Simulation summary

- orthorhombic Ge₃SiO₈ in Immm, uniaxially strained by -2.4% along [100]: PET-OMat-S+D3(BJ) (machine-learned potential) E(ε) − E(0) 7.683 meV per atom, uniaxial stress (tension positive) -11.40 GPa